RuLa3Ba in Pmmm, #47 | r2SCAN | permittivity at 633 nm (ε1): -1.6 | permittivity at 633 nm (ε2): 17
InAgY4O in Cmcm, #63 | r2SCAN | permittivity at 633 nm (ε1): -2.3 | permittivity at 633 nm (ε2): 18
La2Ir2In in Immm | r2SCAN | permittivity at 633 nm (ε1): 2.3 | permittivity at 633 nm (ε2): 15
Zr2Si2SeS in P4mm | r2SCAN | permittivity at 633 nm (ε1): 11 | permittivity at 633 nm (ε2): 12
Cu9CaGe4 in I4/mcm, #140 | r2SCAN | permittivity at 633 nm (ε1): -9.7 | permittivity at 633 nm (ε2): 32
Zr3N2 in R-3c, #167 | r2SCAN | permittivity at 633 nm (ε1): 0.85 | permittivity at 633 nm (ε2): 13
Al8Cu4Y in I4/mmm, #139 | r2SCAN | permittivity at 633 nm (ε1): -2.8 | permittivity at 633 nm (ε2): 34
SnIn4Ag3Sr2 in P-4m2, #115 | r2SCAN | permittivity at 633 nm (ε1): -4.3 | permittivity at 633 nm (ε2): 19
ZnFe2 in P-3m1, #164 | r2SCAN | permittivity at 633 nm (ε1): -1.5 | permittivity at 633 nm (ε2): 17
ZnIr2Zr in Fm-3m, #225 | r2SCAN | permittivity at 633 nm (ε1): -8.4 | permittivity at 633 nm (ε2): 22
Nb2ScBa3O9 in P-3m1, #164 | r2SCAN | permittivity at 633 nm (ε1): 2.6 | permittivity at 633 nm (ε2): 0.28
In3Ni2Mg2 in C2/m, #12 | r2SCAN | permittivity at 633 nm (ε1): -4.9 | permittivity at 633 nm (ε2): 22
Ga3Au4ScCa2 in P-4m2, #115 | r2SCAN | permittivity at 633 nm (ε1): -8.9 | permittivity at 633 nm (ε2): 15
Ga4Zn4Ag in I4/mmm, #139 | r2SCAN | permittivity at 633 nm (ε1): -40 | permittivity at 633 nm (ε2): 24
InIrMg2Ba in P4/mmm, #123 | r2SCAN | permittivity at 633 nm (ε1): 13 | permittivity at 633 nm (ε2): 11
Sc5As4S in I4/m, #87 | r2SCAN | permittivity at 633 nm (ε1): 9.7 | permittivity at 633 nm (ε2): 10